We ran HSEsol on InCoSb [F-43m] and found that its density of states within about 0.4 eV of the Fermi level is 0.425 states/eV per atom.
When a substitutional Cu impurity at the Ir site (Cu_Ir) (site 3 of 3) in Ca2Ir4NiP3 [P-4m2] (on 1 of 12 sublattice sites) is calculated with BEEF-vdW, the density of states within about 0.4 eV of the Fermi level is 0.517 states/eV per atom.
We ran BEEF-vdW on VRuFePt [Pmmm] (remark: doubtful) and found that its density of states within about 0.4 eV of the Fermi level is 0.946 states/eV per atom, its spin polarisation near the Fermi level is -23.36 % and its largest spin moment on one atom is 2.476 μB.
When a substitutional Hg impurity at the Ga site (Hg_Ga) in Mg2Cu3Ga [P63/mmc] (on 1 of 6 sublattice sites) is calculated with SG4, the density of states within about 0.4 eV of the Fermi level is 0.295 states/eV per atom.
We ran HISS on a substitutional In impurity at the Sb site (In_Sb) in anti-Th3P4-type Gd4Sb3 (on 1 of 12 sublattice sites) and found that its density of states within about 0.4 eV of the Fermi level is 0.305 states/eV per atom, its spin polarisation near the Fermi level is 88.59 %, its net spin moment of the cell is 122 μB and its largest spin moment on one atom is 7.433 μB.
When a neutral Zn vacancy (site 2 of 3) in Ir6Zn5Ge [Cmmm] (36-atom cell) is calculated with r2SCAN, the density of states within about 0.4 eV of the Fermi level is 0.585 states/eV per atom.
We ran HISS on a substitutional Pt impurity at the Co site (Pt_Co) in ScNbCo4 [F-43m] (on 1 of 16 sublattice sites) and found that its density of states within about 0.4 eV of the Fermi level is 0.645 states/eV per atom.
When a neutral Pd monovacancy (V_Pd) (site 3 of 3) in Sr2CaPd4Sb3 [P-4m2] (30 atoms per supercell) is calculated with optB88-vdW, the density of states within about 0.4 eV of the Fermi level is 0.483 states/eV per atom.
When Ca substituting for V in paramontroseite VO2 [Pnma] (1 in 8) is calculated with PBEsol, the density of states within about 0.4 eV of the Fermi level is 0.412 states/eV per atom, the spin polarisation near the Fermi level is 60.09 %, the net spin moment of the cell is 4.999 μB and the largest spin moment on one atom is 0.965 μB.
When Ca2TiPd3Sb4 [C222] is calculated with PBEsol, the density of states within about 0.4 eV of the Fermi level is 0.486 states/eV per atom, the spin polarisation near the Fermi level is 6.54 % and the largest spin moment on one atom is 0.205 μB.
We ran r2SCAN on neutral antisite Zn on the In sublattice (Zn_In) in ZrRhZnIn [F-43m] (32 atoms per supercell) and found that its density of states within about 0.4 eV of the Fermi level is 0.440 states/eV per atom.
We ran r2SCAN on Hf3Cu4SiGe [P-6] and found that its density of states within about 0.4 eV of the Fermi level is 0.311 states/eV per atom and its energy of mixing from Hf3Cu4Si2 and Hf3Cu4Ge2 in the P-62m structure is -1.237 meV/atom.